Simulation summary

According to r2SCAN+D3(BJ), ordered Hf0.6Zr0.4S0.6Se1.4 in P3m1, trigonal has a lattice constant a of 3.727 Å and a lattice constant c of 30.50 Å.
According to PET-OMat-S (machine-learned potential), the Te_{I} defect in SbSI in Pnma, orthorhombic (1/8 substitution) (remark: doubtful: it includes the strain energy of another functional's geometry) has a substitution energy of 1.30 eV.
According to r²SCAN, the (100) surface of Ti2CN in Pmmn (9.0 Å film) (remark: doubtful: it includes the strain energy of another functional's geometry) has a surface energy of 3.51 J/m².
At the GGA-PBE level, the (100) face of PtNiGeSi in Pmn21, orthorhombic (slab thickness = 5.2 Å) shows a density of states within about 0.2 eV of the Fermi level of 0.460 states/eV per atom.
At the PBE+rVV10L level, the (11-20) surface of Pb4SnSe3Te2 in R3m (8.9 Å film) shows an electron affinity of 3.81 eV.
According to GGA-PBE, the (001) face of SrPtIn2 in Cmcm, orthorhombic (slab thickness = 12.0 Å) has a work function of 3.84 eV.
According to r²SCAN, the (100) surface of Ni3Fe in Pmmn (8.0 Å film) has a magnetic moment of 1.27 μB per atom.
At the PET-OMat-S+D3(BJ) (machine-learned potential) level, ScInGaN3 in P3m1 shows a formation energy of -0.69 eV per atom.
According to r2SCAN+rVV10, a sheet of ordered Hf0.25Zr0.75Se2 in P-3m1, trigonal (2L) has an ionization energy of 5.84 eV.
According to MS2, the (0001) surface of alpha-quartz SiO2 in P3221 (9.1 Å film) (remark: doubtful: it includes the strain energy of another functional's geometry) has a surface energy of 2.52 J/m². In experiments on SiO2 (quartz, P3121), the mean surface energy is 0.78 J/m² (powder).
According to GGA-PBE, the (11-20) face of ordered Hg0.5Zn0.5S in R3m, rhombohedral (slab thickness = 8.1 Å) has a surface energy of 0.21 J/m².
According to LDA, Ba4S3O in Pm-3m, cubic (remark: doubtful: it includes the strain energy of another functional's geometry) has a formation energy of -2.22 eV per atom.
According to PET-OMat-S (machine-learned potential), zinc-blende Si0.5Ge0.5 has a volume of 22.0 Å³ per atom.
According to LDA, FeCo2Ni in P4/mmm, tetragonal has a density of states within about 0.4 eV of the Fermi level of 1.148 states/eV per atom, a spin polarisation near the Fermi level of -21.33 % and a largest spin moment on one atom of 2.454 μB.
At the rev-vdW-DF2 level, AlBN2 in P-4m2, tetragonal shows a highest zone-centre vibration of the computed cell of 936.0 cm⁻¹.
At the r²SCAN level, cotunnite-type ZrO2 shows a lattice constant a of 5.577 Å, a lattice constant b of 3.349 Å, a lattice constant c of 6.497 Å, a density of 6.744 g/cm³, a mean distance to the nearest neighbour of 2.151 Å and a mean distance from O to its 3 nearest neighbours of 2.199 Å. Experiment gives ZrO2 (phase not stated) a density of 6.1 g/cm³ (ceramic, hot isostatically pressed).
At the GGA-PBE level, the Cu_{Mg} defect (site 1 of 2) in Mg2TiGeO6 in R3, rhombohedral (1/8 substitution) shows a substitution energy of 5.21 eV.
According to GGA-PBE, the (001) face of B20 PtGa (slab thickness = 5.0 Å) has a work function of 4.79 eV.
At the r2SCAN+D3(BJ)-ATM level, the (100) face of ordered Sn0.5Si0.5O2 in P-421m, tetragonal (slab thickness = 8.9 Å) shows a calculated band gap of 2.57 eV.
At the GGA-PBE level, a sheet of BiSb5Se6Te3 (remark: doubtful: the cell and its end members may not have kept one structure) shows an energy of mixing from Bi2Se2Te and Sb2Se2Te as such sheets of -0.479 meV/atom.
At the vdW-DF-C09 level, a sheet of ScCl3 in R-3, rhombohedral (3L) shows a calculated smallest direct gap of 3.764 eV.
According to r2SCAN+D3(BJ), InAl2As2Sb in Imm2, orthorhombic has a calculated band gap of 0.97 eV.
At the rigid-ion Morse (force field) level, ordered Sr0.5Ca0.5TiO3 in I-42m, tetragonal shows a volume of 11.7 Å³ per atom.
According to PBE+D3(BJ), Sn substituting for In (site 2 of 2) in epsilon-InSe in P-6m2 (under +1.5% of biaxial strain in the (0001) plane, 1 in 16) (remark: doubtful: the moment doesn't fit the electron count, so bands are partly filled on this k-mesh) has a calculated gap between filled and empty levels of 0.000 eV.
At the r²SCAN level, the C_{Si}⁰ defect (next to 4 Si) in Si5C3 in P-43m, cubic (supercell of 32 atoms) shows a mean outward shift of the defect site's first shell of neighbours of -0.250 Å and a largest shift of a host atom of 0.250 Å.
At the GGA-PBE level, the (11-20) face of 2H-AlN (slab thickness = 7.8 Å) shows an ionization energy of 5.64 eV. In the lab, AlN (P63mc) shows an ionisation energy of 9.5 eV (air-exposed epitaxial film, unchanged after sputter and anneal, synchrotron ARUPS).
According to HSE06, a sheet of Hf2TiS6 in C2/m (2 layers) has an electron affinity of 5.28 eV.
According to GLLB-SC, the (100) face of In2GaP3 in Imm2, orthorhombic (slab thickness = 8.0 Å) has a calculated band gap of 2.34 eV.
According to HSE06@PBE, ordered Sn0.25Si0.5Ge0.25O2 in P1, triclinic has a calculated band gap of 5.14 eV.
At the r2SCAN+D3(BJ) level, a sheet of Sn3S2Se4 in C2/m (1 layer) shows a mean distance to the nearest neighbour of 2.634 Å, a height between the outermost atoms of 3.184 Å, a lattice constant a of 6.519 Å and a lattice constant b of 11.29 Å.
According to GGA-PBEsol, a neutral Pd vacancy in LaPdCu4 in R3m (24-atom cell) has a mean outward shift of the defect site's first shell of neighbours of -0.005 Å and a largest shift of a host atom of 0.211 Å.
At the r²SCAN level, the (001) surface of ε-FeSi in P213 (4.4 Å film) shows a mean distance to the nearest neighbour of 2.320 Å, a distance between the film's outermost nuclei of 3.164 Å and a shortest distance between two atoms of 2.282 Å.